Calculated properties

Compound & Symmetry & Case & Theory & Azimuthally averaged tensile surface stress [N/m] \\
\hline
alpha-SnO & P4/nmm & (102) surface, ending in SnO over SnO & r²SCAN+rVV10 & 0.2 \\
hexagonal EuAuAs & P6$_3$/mmc, No. 194 & (10$\bar{1}$0) face, AuAs-terminated, with 2 Eu beneath & r2SCAN meta-GGA & 1.3 \\
In6Se7 & P21/m & (100) surface, ending in half a plane of Se over In, In, In, Se, 2 Se, half a plane of Se and In & r²SCAN+rVV10 & -0.2 \\
A15 Nb3Al & Pm-3n & (110) surface, ending in half a plane of Nb over Nb and Al & r2SCAN meta-GGA & 1.3 \\
hexagonal aluminium diboride & P6/mmm, No. 191 & (10$\bar{1}$0) face, terminated by a half layer of Al, with B beneath & r2SCAN meta-GGA & 2.3 \\
C15 NbCr$_2$ & Fd$\bar{3}$m, No. 227 & (111) face, terminated by a half layer of Cr, with Nb beneath & r2SCAN meta-GGA & 3.1 \\
NdCo2B2 (1 0 1) surface & I4/mmm, No. 139 & terminated by B over Co & r2SCAN meta-GGA & 1.0 \\
monoclinic Ba$_5$B$_4$O$_{10}$F$_2$ & C2/c, No. 15 & (100) face, terminated by a half layer of Ba, with O beneath & r2SCAN meta-GGA & 0.0 \\
tetragonal V$_2$O(PO$_4$) & - & (001) face, terminated by a half layer of V, with 2 O beneath & r2SCAN meta-GGA & -0.4 \\
hexagonal ScCrC$_2$ & P6$_3$/mmc, No. 194 & (0001) face, terminated by a half layer of Sc, with C beneath & r2SCAN meta-GGA & 3.5 \\
monoclinic CuAs$_2$ & P2$_1$/c, No. 14 & (001) face, CuAs-terminated, with As beneath & r2SCAN meta-GGA & 1.0 \\
hexagonal elemental erbium & P6$_3$/mmc, No. 194 & (10$\bar{1}$1) face, Er-terminated, with Er beneath & r2SCAN meta-GGA & 0.5 \\
D03 triiron aluminide & - & (111) face, terminated by a half layer of Fe, with Fe and Al beneath & r2SCAN meta-GGA & 0.1 \\
ThCr2Si2-type PrNi$_2$As$_2$ & - & (001) face, terminated by a half layer of Pr, with As beneath & r2SCAN meta-GGA & 1.1 \\
hexagonal La$_2$YMg$_6$ & P6/mmm, No. 191 & (0001) face, terminated by a half layer of La$_2$Y, with 6 Mg beneath & r2SCAN meta-GGA & 0.6 \\
TbCo3B2 (0001) surface & P6/mmm, No. 191 & terminated by a half-occupied layer of Co over TbB2 & r2SCAN meta-GGA & 0.4 \\
rhombohedral ordered Sn$_{0.5}$Ge$_{0.5}$Te & R$\bar{3}$m, No. 166 & (10$\bar{1}$1) face, terminated by a half layer of Sn, with Te beneath & r²SCAN+rVV10 & -0.2 \\
tetragonal Sc$_2$RuZn$_2$ & I4/mmm, No. 139 & (101) face, Sc-terminated, with Zn beneath & r2SCAN meta-GGA & 1.5 \\
tetragonal BaPt$_4$Si$_4$ & I4/m, No. 87 & (310) face, Si-terminated, with Pt beneath & r2SCAN meta-GGA & 1.5 \\
hexagonal ErAgPb & P$\bar{6}$2m, No. 189 & (10$\bar{1}$0) face, terminated by a half layer of ErAgPb, with Ag beneath & r2SCAN meta-GGA & 0.4 \\
monoclinic BiInSe$_2$ & C2/m, No. 12 & (100) face, terminated by a half layer of Bi, with a half layer of Bi and 2 Se beneath & r²SCAN+rVV10 & -0.3 \\
monoclinic Sc$_6$SiS$_5$ & C2/m, No. 12 & (131) face, Sc$_6$SiS$_5$-terminated, with Sc$_6$SiS$_5$ beneath & r2SCAN meta-GGA & 1.7 \\
EuGeS3 & P-1 & (001) surface, ending in 3 S over Eu & r²SCAN+rVV10 & 0.2 \\
Fe5Ir & Cmmm & (110) surface, ending in half a plane of Fe over Fe, Fe and Ir & r2SCAN meta-GGA & 0.6 \\